{"formula": "reaction P2* → 2 P* on Al-terminated θ-CuAl2(001)", "xc": "harmonic transition-state theory on r2SCAN+rVV10//rev-vdW-DF2", "remark": "the same calculation in rev-vdW-DF2 missed its lab check on barriers", "log10 of the backward rate constant in s⁻¹ (300 °C, per site at unit coverages)": -0.2}
{"formula": "one Li atom on free-standing pristine monolayer h-BN, at 6% biaxial tension", "case": "where it lands, in a periodic sheet of 72 atoms", "xc": "HSE06+rVV10 on r2SCAN+rVV10 geometries", "highest filled level relative to the vacuum (on the atom's side) [eV]": -3.02, "lowest empty level relative to the vacuum (on the atom's side) [eV]": -1.80}
{"formula": "ordered Hf₀.₅Zr₀.₅O₂", "sg": "Pc", "case": "complex formed by the hydrogen interstitial and hafnium-site gallium (Hᵢ–Ga_Hf), polar orthorhombic phase, Hf and Zr in alternate (001) planes, charge 0, atom: Ga with 6 O at 1.95 to 2.07 Å, part of the defect", "xc": "r2SCAN ΔSCF", "remark": "such values missed their lab check, which had only other elements", "core-level Ga 2p binding-energy shift (relative to Ga on Hf's site at charge -1) [eV]": 0.17, "initial-state part of the Ga 2p shift (relative to Ga on Hf's site at charge -1) [eV]": 0.15, "final-state (screening) part of the Ga 2p shift (relative to Ga on Hf's site at charge -1) [eV]": 0.02}
{"formula": "corundum (Al₂O₃)", "case": "aluminum-site tantalum (Ta_Al), global-minimum configuration found for each charge state", "xc": "DD-r2SCAN", "remark": "the supercell may bias an open shell's anisotropy; not checked against measurements", "lowest principal value of the elastic dipole (positive if it expands the crystal) (charge +1, Fermi level at the valence band top) [eV]": 12.7, "middle principal value of the elastic dipole (positive if it expands the crystal) (charge +1, Fermi level at the valence band top) [eV]": 15.9, "highest principal value of the elastic dipole (positive if it expands the crystal) (charge +1, Fermi level at the valence band top) [eV]": 20.5}
{"formula": "O at the Σ13 (431)[-111] symmetric tilt grain boundary in bcc Mo", "case": "interstitial, 0.99 solute atoms per nm²", "xc": "r2SCAN + Landauer transport", "remark": "this method missed its lab check on pure metals' clean boundaries; may not be converged", "specific resistance added to the clean boundary's [fΩ m²]": 0.012, "specific resistance [fΩ m²]": 0.822, "mean electron reflection probability [%]": 49.4, "Landauer conductance per area [×10¹⁵ S/m²]": 0.6003}
{"formula": "Si-terminated C54 TiSi₂(111) slab with Hf substituted at one Si site 0.6 Å below the surface", "case": "unit cell with a < b < c", "xc": "rev-vdW-DF2", "remark": "this method missed its lab check on pure metals; the clean surface is partly reconstructed", "substitution energy (Hf taken from solid Hf, Si returned to solid Si) [eV]": 1.50, "segregation energy (from the like site 4.4 Å deep, negative if this site is favored) [eV]": 0.30}
{"formula": "monoclinic HfO₂", "case": "hafnium-site tin (Sn_Hf), charge -1, spin 1/2, about C1 symmetry, nucleus: O with 2 Hf at 2.01 to 2.10 Å and 1 Sn at 2.06 Å, 2.06 Å from the atom with the most spin", "xc": "DD-PBE0 on HSE06 geometries", "remark": "this charge is never the stable one", "isotropic ¹⁷O hyperfine coupling a [MHz]": -63.1, "axial ¹⁷O hyperfine coupling b (A∥ = a + 2b) [MHz]": -9.55, "quadrupole coupling eQVzz/h of ¹⁷O [MHz]": -2.04, "net spin on the atom (in its Voronoi cell) [electrons]": 0.061}
{"formula": "tetragonal (P42/nmc) Hf0.5Zr0.5O2 with Mo on 12.5% of the cation sites and compensating vacancies on 6.25% of the cation sites", "case": "stress-free, one quasi-random Zr14Hf12Mo4O64 cell", "xc": "HSE", "remark": "not checked against measurements; the tetragonal cell is distorted, and is tetragonal only on average", "shortest edge of the pseudocubic cell [Å]": 5.073, "middle edge of the pseudocubic cell [Å]": 5.079, "longest edge of the pseudocubic cell [Å]": 5.281}
{"formula": "(2×1)-reconstructed Si(100) surface with each dimer atom capped by a single H", "case": "band of the Si-Si stretch of Si bonded to three C and Si (mixed with the motion of the slab's own bonds; one mode per cell) at the reacting site after the step Si-H* + SiMe3Cl → Si-SiMe3* + HCl, computational cell 1.2 nm² in area", "xc": "GGA-PBEsol", "remark": "not checked against measurements; the product may have lower forms; less sure, as it couples to atoms that were held; rough, from few k-points", "infrared intensity (per cell, summed over both in-plane directions) [km/mol]": 4.7}
{"formula": "OH-terminated amorphous Ta₂O₅ (4.7 OH nm⁻²)", "case": "reaction Ru(dmbd)(CO)3 → Ru(dmbd)(CO)2* + CO (Ru(dmbd)(CO)3 = tricarbonyl(2,3-dimethylbutadiene)ruthenium), 1.27 nm² of surface per supercell", "xc": "ωB97M-V//r2SCAN+rVV10", "remark": "not checked against measurements; one patch of a glass that a learned potential made; other bonds change too; the slab has a lower form", "reaction energy (from the separated reactants to the adsorbed products) [eV]": -0.15, "reaction energy (from the separated reactants to the separated products) [eV]": 0.12, "desorption energy of the gaseous product [eV]": 0.28}
{"formula": "Co", "sg": "P6₃/mmc", "case": "O–vacancy complex, ferromagnetic state, O–Co coordination number 5", "xc": "RPBE", "remark": "rough, from a coarse k-mesh", "relaxation volume [Å³]": 4.0}
{"formula": "substrate-free ZrO₂ film with a thickness of 6 cation layers, cut parallel to the (001) plane of the polar Pca21 crystal", "case": "c is the polar axis, NH on O sites at 1 per 27 Å² on each surface, faces assigned from the as-cleaved polarization", "xc": "PBEsol on r2SCAN+rVV10 geometries", "remark": "not checked against measurements; the film left that phase as it relaxed, and what it became depends on the search; rough, as the bare film leaves this phase", "energy change from the bare film (per O replaced by NH, taking up NH3 and giving off H2O, negative if favorable) [eV]": 0.779}
{"formula": "third intermediate in the aqueous cleavage of the Si-N bond of Si(NH2)2(OH)-NHSiH3 (a cluster model of silicon nitride) by H3PO4 with H3O⁺", "case": "3 further explicit waters, etchant at 1 mol/L, its parts already together, associative path; at this point: adduct", "xc": "B3LYP-D4/C-PCM", "Si-N distance (bond to the leaving group) [Å]": 1.955}
{"formula": "Mo-doped monoclinic ZrO₂ (P21/c) with 6.25% of cation sites doped and charge-compensating cation vacancies on 3.12% of cation sites", "case": "0 GPa, Zr₂₉Mo₂O₆₄ quasirandom supercell, single configuration", "xc": "DFT-LDA", "remark": "not checked against measurements", "energy relative to the polar Pca21 phase [meV per formula unit]": -38.7}
{"formula": "ordered In₀.₁₂₅Al₀.₈₇₅N", "sg": "Cm", "case": "indium-site nickel (Ni_In), ordered alloy, Δμ_Ni = -0.6 eV and Δμ_In = 0 eV relative to the elemental phases", "xc": "r2SCAN with HSE06 band edges", "remark": "the defect may not keep this charge in a larger cell; not checked against measurements", "formation energy with Fermi level at valence band top (charge +3) [eV]": 1.36}
{"formula": "NiAl(110) (clean surface)", "case": "surface Ni atom (bonded to 8 Al and 6 Ni; 2.1 Å below the surface's top heavy atom; one of 8 alike)", "xc": "r2SCAN+rVV10", "shortest bond length Ni-Al [Å]": 2.45, "longest bond length Ni-Al [Å]": 2.56, "shortest bond length Ni-Ni [Å]": 2.79, "longest bond length Ni-Ni [Å]": 2.86}
{"formula": "clean ruthenium (0001) surface", "case": "reaction Ru(cymene)(chd) → Ru(cymene)* + chd* (Ru(cymene)(chd) = (1,3-cyclohexadiene)(p-cymene)ruthenium), 1.01 nm² of surface per supercell", "xc": "rev-vdW-DF2//r2SCAN+rVV10", "remark": "r2SCAN+rVV10 missed its lab check on barriers; a higher saddle may lie on the way; crowded by its periodic images; the adsorbed molecule has a nearly broken bond", "activation barrier (from the adsorbed state) [eV]": 0.53}
{"formula": "InGaZnO₄", "sg": "P2/m", "case": "complex formed by oxygen-site nitrogen and zinc-site lithium (N_O–Li_Zn), Ga and Zn ordered in rows, charge +3, C1 symmetry, local vibrational mode: the 2nd highest of 3 found about its light atoms, an asymmetric O-N-O stretch", "xc": "PBEsol at r2SCAN's lattice", "remark": "its lab check passed, but had no case like this; further local modes may be missing", "harmonic wavenumber [cm-1]": 871}
{"formula": "single Ne atom on free-standing single-layer 1H-WS₂ with a monovacancy in the upper S plane", "xc": "RPBE-D3(0) on r2SCAN+rVV10 geometries", "remark": "r2SCAN+rVV10 missed its lab check on the few such cases measured; partly strain, at r2SCAN+rVV10's lattice constant", "energy relative to the free gas (at the transition state for passing through) [eV]": 9.63, "barrier to pass through the sheet from its physisorption well on the upper side [eV]": 9.70}
{"formula": "β-Si₃N₄", "case": "iron interstitial (Feᵢ), charge +2, spin 2, about Ci symmetry, nucleus: Si with 4 N at 1.72 to 1.78 Å, 3.47 Å from the atom with the most spin, mean of 2 alike, the highest in isotropic coupling's size of 3 such", "xc": "HSE", "remark": "the isotropic part lacks core polarization", "principal ²⁹Si hyperfine value (smallest in size) [MHz]": -0.28, "principal ²⁹Si hyperfine value (middle in size) [MHz]": 0.64, "principal ²⁹Si hyperfine value (largest in size) [MHz]": 0.77}
{"formula": "gas-phase dissociative ionization e⁻ + SiH(NHtBu) → Si(NHtBu)⁺ + H + 2 e⁻", "xc": "ωB97M-V//ωB97X-D3(BJ)", "remark": "not checked against measurements", "thermochemical threshold energy at 0 K [eV]": 9.31}
{"formula": "CuBe", "sg": "Pm-3m", "xc": "RPBE", "remark": "not checked against measurements", "electron-phonon coupling constant λ": 0.341, "transport electron-phonon coupling constant λ_tr": 0.374, "logarithmic average phonon energy ω_log [meV]": 27.4}
{"formula": "TlS", "sg": "R3̄m", "case": "r2SCAN-optimized geometry", "xc": "PBEsol + Boltzmann transport with a constant relaxation time", "remark": "the same calculation in r2SCAN missed its lab check on Hall coefficients for a constant mean free path; without dispersion, so weakly bound layers or chains may lie too far apart; it has a gap, or nearly one, in some functional, so may be no metal; so anisotropic that a polycrystal's value can lie far from the mean", "ordinary weak-field Hall coefficient at 295 K (negative if electron-like) (field along a) [×10⁻¹⁰ m³/C]": -124, "ordinary weak-field Hall coefficient at 295 K (negative if electron-like) (field along c) [×10⁻¹⁰ m³/C]": -146, "ordinary weak-field Hall coefficient at 295 K (negative if electron-like) (averaged over directions) [×10⁻¹⁰ m³/C]": -131}
{"formula": "the gas-phase reaction Si(nPr)Cl3 + HF → SiFCl3 + C3H8", "xc": "transition-state theory on PBE0-D3(BJ)", "remark": "not checked against measurements; the barrier from the reactants' complex may be much higher", "log10 of the rate per molecule in s⁻¹ under 100 Pa of the co-reactant (200 °C)": -15.6, "log10 of the rate per molecule in s⁻¹ under 100 Pa of the co-reactant (300 °C)": -12.5, "log10 of the rate per molecule in s⁻¹ under 100 Pa of the co-reactant (400 °C)": -10.3}